Computed values

## Cd3SeTe2 (space group Cc), (010) surface plane, slab thickness = 6.7 Å
MACE-MPA-0+D3(BJ) (machine-learned potential) results
γ_surf: 0.39 J m⁻²

## CaPdSeO6 (space group P312), (11-20) surface plane, slab thickness = 5.0 Å
HSE06 hybrid DFT results
calculated band gap E_g: 2.40 eV

## Ag2In2GeO6 (space group C2/m)
DFT (PBEsol) results
bulk modulus B_0: 93 GPa

## radium strontium platinum oxide Ra2SrPtO6 (space group Fm-3m), Ra-site Cs, 1/8 substitution
optB86b-vdW results
density of electronic states g(E) within roughly 0.4 eV on either side of the Fermi level: 0.685 states/eV per atom